{"formula": "intermetallic Au₃Cu", "sg": "I4/mmm", "case": "+2.4% (100) biaxial strain", "xc": "EAM (force field)", "E_strained − E_unstrained [meV per atom]": 2.195, "mean biaxial stress (tension positive) [GPa]": 0.929}
{"formula": "SnPtS₂Se₂", "sg": "C2/m", "case": "[001] axis strained uniaxially by +1.6%", "xc": "rVV10", "E_strained − E_unstrained [meV per atom]": 1.865, "σ_uniaxial (tensile > 0) [GPa]": 1.601}
{"formula": "Ga₃PAs₂", "sg": "P3m1", "case": "[0001] axis strained uniaxially by +1%", "xc": "MACE-MPA-0+D3(BJ) (machine-learned potential)", "E_strained − E_unstrained [meV per atom]": 0.862, "σ_uniaxial (tensile > 0) [GPa]": 1.259}
{"formula": "Cs₃PS₃", "sg": "R3m", "case": "+1.5% [11̄00] uniaxial strain, lateral dimensions fixed", "xc": "TM", "E_strained − E_unstrained [meV per atom]": 0.537, "σ_uniaxial (tensile > 0) [GPa]": 0.394}
{"formula": "AgBC₄N₄", "sg": "P4̄3m", "case": "-3% [001] uniaxial strain, lateral dimensions fixed", "xc": "DFT-r2SCAN", "E_strained − E_unstrained [meV per atom]": 2.154, "σ_uniaxial (tensile > 0) [GPa]": -1.239}
{"formula": "wurtzite BeS", "sg": "P6₃mc", "case": "+1.5% equibiaxial strain in (112̄0), other strain components zero", "xc": "DFT (LDA)", "E_strained − E_unstrained [meV per atom]": 4.541, "mean biaxial stress (tension positive) [GPa]": 3.636}
{"formula": "ordered Hg₀.₂Cd₀.₈Se₀.₂Te₀.₈", "sg": "R3m", "case": "+1.5% equibiaxial strain in (0001), other strain components zero", "xc": "SevenNet-l3i5 (machine-learned potential)", "E_strained − E_unstrained [meV per atom]": 4.014, "mean biaxial stress (tension positive) [GPa]": 1.177}
{"formula": "Al5P4Sb", "sg": "I-4", "case": "-3% biaxial strain in the (001) plane", "xc": "PET-OMAD-S (machine-learned potential)", "E_strained − E_unstrained [meV per atom]": 13.95, "mean biaxial stress (tension positive) [GPa]": -3.524}
{"formula": "ordered Cd₀.₂₅Hg₀.₂₅Zn₀.₅S", "sg": "Cm", "case": "+1.5% [010] uniaxial strain, lateral dimensions fixed", "xc": "DFT-PBEsol", "E_strained − E_unstrained [meV per atom]": 1.490, "σ_uniaxial (tensile > 0) [GPa]": 1.437}
{"formula": "Ge₆SiC", "sg": "P3m1", "case": "+1.5% equibiaxial strain in (0001), other strain components zero", "xc": "PET-OMAD-S (machine-learned potential)", "E_strained − E_unstrained [meV per atom]": 4.879, "mean biaxial stress (tension positive) [GPa]": 2.576}
{"formula": "wurtzite BeO", "sg": "P6₃mc", "case": "[112̄0]–[0001] shear strain: +3.6%", "xc": "PET-OMAD-S (machine-learned potential)", "E_strained − E_unstrained [meV per atom]": 3.504, "τ_shear [GPa]": 4.576}
{"formula": "ordered Ga₀.₅Al₁.₅PBi", "sg": "R3m", "case": "+1.5% (0001) biaxial strain", "xc": "DFT-r2SCAN", "E_strained − E_unstrained [meV per atom]": 4.574, "mean biaxial stress (tension positive) [GPa]": 1.839}
{"formula": "BC8 Si", "case": "+2.4% [111] uniaxial strain, lateral dimensions fixed", "xc": "DFT-PBEsol", "E_strained − E_unstrained [meV per atom]": 5.626, "σ_uniaxial (tensile > 0) [GPa]": 4.106}
{"formula": "sodium ruthenium fluoride NaRuF₆", "sg": "R3̄", "case": "+1% (0001) biaxial strain", "xc": "PET-OMat-S (machine-learned potential)", "remark": "doubtful: it relaxed to a cell whose proportions differ from the given one's by over 8%", "E_strained − E_unstrained [meV per atom]": 0.025, "mean biaxial stress (tension positive) [GPa]": 0.057}
{"formula": "ZnSnP2", "sg": "P-4m2", "case": "+1.6% biaxial strain in the (001) plane, other dimensions held", "xc": "DFT-r2SCAN", "E_strained − E_unstrained [meV per atom]": 5.823, "mean biaxial stress (tension positive) [GPa]": 2.587}
{"formula": "Ba₄PI₄Br", "sg": "C2/m", "case": "+1.6% (100) biaxial strain", "xc": "PET-OMat-S (machine-learned potential)", "E_strained − E_unstrained [meV per atom]": 2.267, "mean biaxial stress (tension positive) [GPa]": 0.460}